Calculated properties

amorphous indium gallium oxide with an atomic In:Ga ratio of 1:1, In atom (bonded to 5 O; to 6 O without the defect; 2.27 Å from the defect) at an O vacancy (charge +2; the missing O was bonded to 2 In and 1 Ga; nearest metals In at 1.9 Å, In at 2.3 Å, Ga at 2.6 Å, Ga at 3.1 Å and In at 3.2 Å)
functional: HSE06 on r2SCAN geometries
remark: such values missed their lab check, which had only other elements; a learned potential made the glass
quadrupole coupling C_Q of ¹¹⁵In: -307 MHz

polar orthorhombic (Pca21) Hf0.5Zr0.5O2 with Ga on 3.12% of the cation sites and P on 3.12% of the cation sites, zero stress, one Hf15Zr15GaPO64 special quasirandom structure (SQS)
functional: DFT-PBEsol
remark: not checked against measurements
lattice constant a: 5.256 Å
lattice constant b: 5.030 Å
lattice constant c: 5.058 Å

bare α-Al2O3(0001) slab, band of the Al-O stretch of O bonded to three Al and Hf (mixed with the antisymmetric Al-O stretch of O bonded to three Al and Hf; Hf-O stretch of O bonded to three Al and Hf; one mode per cell) at the reacting site after the step HfCl4 → HfCl3* + Cl*, in-plane cell area of 1.4 nm²
functional: DFT-PBEsol
remark: not checked against measurements; other bonds also changed, which the equation doesn't show; the product may have lower forms; rough, from few k-points
infrared intensity (per cell, summed over both in-plane directions): 230 km/mol

clean Cu2O(111), O atom (in CH3O3S; bonded to S, and to Cu of the surface) of reacted MeSO3H (split into CH3O3S (on Cu) and H (on O)), θ = 0.81 nm⁻²
functional: r2SCAN+rVV10
remark: another termination may be more stable; the surface is metastable, as it has a lower form; includes a rearrangement of the slab; other products may be lower
bond length O-S: 1.50 Å
bond length O-Cu (to the surface): 1.86 Å
height above the adsorbate-free surface's top heavy atom: 1.3 Å

H-terminated Ge(111) (one H per surface Ge atom), etch step (*Ge)SiF3 + HF(g) + H2O(g) → *GeH + H2O(g) + SiF4(g) (HF breaking the last Si-Ge back bond, with H2O as the proton's relay), simulation cell of 1.25 nm²
functional: r2SCAN+rVV10
remark: its k-points omit Γ, so the gap may be too wide; other bonds change too
highest occupied level of the slab (after the step, with any gaseous product gone, relative to vacuum): -4.69 eV
lowest unoccupied level of the slab (after the step, with any gaseous product gone, relative to vacuum): -3.20 eV

Si0.5Ge0.5(100)-(2×1), with one F on each dimer atom, etch step F2(g) → F (on a further Ge and a further Si) + F (on the site's neighbour Si), with the surface's Ge-Si parted (the first reaction of F2 near the Ge-Si dimer bond of (*Ge)(*Si)(*SiF)GeF), at a site with one Ge that starts bonded to F at 1.75, Si at 2.40, Si at 2.47 and Ge at 2.44 Å, 1.22 nm² cell
functional: HSE06-D3(BJ)//r2SCAN+rVV10
remark: not checked against measurements; one random arrangement of the alloy
adsorption energy before reaction (negative if bound): 0.00 eV
reaction energy (from the separated reactants to the product): -6.37 eV

clean Ta(110), Cl atom (in Cl4Ta; bonded to Ta, and to 2 Ta of the surface; one of 2 alike) of the adsorbed product of the step TaCl5 → TaCl4* + Cl*, θ = 0.81 nm⁻²
functional: RPBE ΔSCF on r2SCAN+rVV10 geometries
remark: not checked against measurements; the product may have lower forms
core-level Cl 2p3/2 binding-energy shift (relative to Cl bonded to Ta in gaseous TaCl5, a mean over 5 such atoms, after adding the adsorbate-free surface's work function): -1.49 eV

silicon carbodiimide nitride in Aea2, manganese substitutional on silicon
functional: DFT-HSE06
remark: less sure for a partly filled d or f shell; the host's gap may be too narrow; this method missed its lab check
transition level above valence band (+1/0): 0.69 eV
transition level below conduction band (+1/0): 5.10 eV
transition level above valence band (0/-1): 1.71 eV
transition level below conduction band (0/-1): 4.07 eV
transition level above valence band (-1/-2): 3.03 eV
transition level below conduction band (-1/-2): 2.75 eV

Ru2Al3 in I4/mmm, magnesium diffusion by exchange with a vacancy, substituting for Al, as a complex with a vacant Al site
functional: RPBE on r2SCAN geometries
remark: not checked against measurements
solute-vacancy binding energy (positive if they attract): 0.14 eV

cleavage of the In–P bond by HF in water for the In(OH)2(H2O)-PH2 cluster model of InP, alternative path (not the lowest found) with the incoming ligand adding to the metal first, 2 extra explicit waters, 1 M etchant
functional: LC-ωPBE-D3(BJ)/SMD//B3LYP-D4
remark: this method missed its lab check; the metal has fewer neighbors than in many solids, so may react far more easily than its film; the metal may hold too few waters; ωB97M-V's barriers on metals are below measured ones
Gibbs energy barrier at 25 °C (largest rise from the reactants or any minimum reached first): 78.8 kJ/mol

HfO2(-111) (monoclinic, hydroxylated, 2.3 terminal OH nm⁻² + 2.3 bridging OH nm⁻²), C atom (bonded to 4 C; one of 2 alike) of intact adsorbed 2,2,6,6-tetramethyl-3,5-heptanedione (enol), θ = 0.57 nm⁻²
functional: r2SCAN ΔSCF on r2SCAN+rVV10 geometries
remark: its lab check passed, but had no case like this; at best metastable, as a reacted form is lower
core-level C 1s binding energy (from the vacuum level of the adsorbate-free surface, calibrated to one measured line): 290.84 eV

amorphous In-Ga-Zn oxide (In:Ga:Zn = 10:1:1), O atom (bonded to 3 In and 1 Zn; 3.74 Å from the defect) at an O vacancy holding two H (charge 0; as two H on metals; the missing O was bonded to 2 In and 1 Ga; nearest metals In at 1.8 Å, In at 2.1 Å, Ga at 2.9 Å, In at 3.2 Å and In at 3.5 Å)
functional: DFT-r2SCAN
remark: not checked against measurements; a learned potential made the glass; with the core hole its sign may differ
initial-state O 1s binding-energy shift (relative to its element's mean in the defect-free film): 0.18 eV
initial-state O 1s binding-energy shift (relative to the same atom without the defect): -0.02 eV

hydrolytic cleavage of the Si-O bond in aqueous Si(CH3)(OH)2-OH (a cluster representing a low-k OSG dielectric), model with 3 extra explicit waters, reacting associatively in pure water
functional: DLPNO-CCSD(T)/CBS//B3LYP-D4 plus ωB97M-V/SMD solvation
remark: this method missed its lab check; in ωB97M-V/SMD it lies below a neighboring minimum, so is no barrier from that side
Gibbs energy of the first transition state relative to the separated reactants (Si-O forms and 2 H transfers, 25 °C): 121.8 kJ/mol
Gibbs energy of the second transition state relative to the separated reactants (Si-O breaks and 2 H transfers, 25 °C): 122.1 kJ/mol

non-crystalline Ga2O3, O atom (bonded to 3 Ga; 3.98 Å from the defect) at an O vacancy (charge +2; the missing O was bonded to 3 Ga; nearest metals Ga at 2.3 Å, Ga at 2.3 Å, Ga at 2.5 Å, Ga at 3.1 Å and Ga at 3.1 Å)
functional: DFT-r2SCAN
remark: not checked against measurements; a learned potential made the glass; without the cell's charged background, about 0.2 eV higher per unit of positive charge; with the core hole its sign may differ
initial-state O 1s binding-energy shift (relative to its element's mean in the defect-free film): 0.14 eV
initial-state O 1s binding-energy shift (relative to the same atom without the defect): 0.25 eV

a free-standing (110) film of 10 cation layers cut from rock salt (Fm-3m) ZnO, 2×2 cell, with 5 H2O taken up on each face per 51 Å² cell
functional: PBEsol on r2SCAN+rVV10 geometries
remark: the same calculation in r2SCAN+rVV10 missed its lab check
surface energy (mean of both faces, relative to the crystal and free H2O at 0 K): -0.50 J/m2
energy change from the bare film (per H2O taken up, negative if favorable): -1.353 eV

the reaction Al(CH3CH(CH2)CH3)* + H* → Al* + CH3CH(CH3)CH3* on Al/Ru-terminated RuAl(110)
functional: harmonic transition-state theory on rev-vdW-DF2
remark: this method missed its lab check on barriers
log10 of the forward rate constant in s⁻¹ (200 °C, per site at unit coverages): -4.6
log10 of the forward rate constant in s⁻¹ (300 °C, per site at unit coverages): -1.5
log10 of the forward rate constant in s⁻¹ (400 °C, per site at unit coverages): 0.7
log10 of the backward rate constant in s⁻¹ (300 °C, per site at unit coverages): 1.1

transformation of SiH2F(SiH3) plus H2O2 into H2O plus SiHF(OH)(SiH3) under aqueous conditions, 1 M undissociated species in pure water, implicit solvent only
functional: r2SCAN-D4/SMD//B3LYP-D4
remark: checked against only a few measurements
Gibbs energy of reaction at 25 °C: -435.6 kJ/mol

amorphous Ga-Zn oxide (Ga:Zn = 1:5), Zn atom (bonded to 4 O; 3.07 Å from the defect) at an O vacancy holding one H (charge +1; as H on metal; the missing O was bonded to 5 Zn; nearest metals Zn at 1.9 Å, Zn at 2.3 Å, Zn at 2.3 Å, Zn at 2.4 Å and Zn at 2.7 Å)
functional: DFT-r2SCAN
remark: such values missed their lab check; a learned potential made the glass
quadrupole coupling C_Q of ⁶⁷Zn: 19.2 MHz
field-gradient asymmetry η: 0.23

aqueous cleavage of the Si-O bond of Si(OH)3-OB(OH)3⁻ (a cluster model of borosilicate glass) by H3PO4 with H3O⁺, 1 M pre-complexed etchant, +3 explicit H2O, associative route
functional: ωB97M-V/SMD//B3LYP-D4
remark: this method missed its lab check
Gibbs energy of the reactant complex relative to the separated reactants (25 °C): -38.3 kJ/mol
Gibbs energy of the first transition state relative to the separated reactants (Si-O forms, 25 °C): 15.4 kJ/mol
Gibbs energy of the first intermediate relative to the separated reactants (adduct, 25 °C): 12.0 kJ/mol
Gibbs energy of the second transition state relative to the separated reactants (H transfer, 25 °C): 18.0 kJ/mol
Gibbs energy of the second intermediate relative to the separated reactants (adduct, 25 °C): 9.5 kJ/mol
Gibbs energy of the third transition state relative to the separated reactants (Si-O breaks, 25 °C): 10.8 kJ/mol

bare W(110), surface W atom (bonded to 10 W, and to F of the adsorbate; level with the adsorbate-free surface's top heavy atom; one of 3 alike) beside intact adsorbed hexafluorobutadiene, coverage 0.88 per nm²
functional: r2SCAN+rVV10
remark: at best metastable, as a reacted form is lower
shortest bond length W-W: 2.72 Å
longest bond length W-W: 3.19 Å
bond length W-F (to the adsorbate): 2.24 Å

amorphous 1:4:1 indium-gallium-zinc oxide, Ga atom (bonded to 5 O at 1.86 to 2.00 Å), no defects, quench #3
functional: r2SCAN with semicore states
remark: such values missed their lab check; a learned potential made the glass
quadrupole coupling C_Q of ⁷¹Ga: 11.5 MHz

gallium mononitride in P63mc, Ga-site B at an a-type TED, Burgers vector 1/3⟨11-20⟩, line along [0001], glide plane (1-100), core structure: 5/7 ring, one defect per 10.4 Å of line
functional: DFT-r2SCAN
distance from B to its nearest atom (in the bulk, charge 0): 1.66 Å
Löwdin charge of B (in the bulk, charge 0): 0.41 e
relaxation volume (in the bulk, charge 0): -13.2 Å³

OH⁻-induced splitting of SiF3-OSi(OH)3 (SiO2 model cluster) at its Si–O bond under aqueous conditions, 1 extra explicit H2O, 1 M etchant, associative mechanism
functional: DLPNO-CCSD(T)/CBS//B3LYP-D4 plus ωB97M-V/SMD solvation
remark: this method missed its lab check; with so few waters the barrier may be far off
Gibbs energy barrier at 25 °C (largest rise from the reactants or any minimum reached first): 97.7 kJ/mol
log10 of the Eyring rate per bond in s⁻¹ (25 °C, 1 mol/L of etchant): -4.3

Ti substituting for Al at the coincidence interface of Al-terminated θ-CuAl2(001) with Ti(0001), replacing one Al atom 3.3 Å from the interface, one solute per 1.08 nm², 3:15 commensurate surface cells, twist angle 15°, in-plane strains of 0.1% and -3.6% in Ti
functional: DFT-r2SCAN
remark: not checked against measurements; an idealized interface, with no sites tried inside the Ti; the partner has distorted; the host has moments that may be an artifact; the interface was relaxed in a higher electronic state
segregation energy from a substitutional site in bulk CuAl2 (negative if bound): -0.19 eV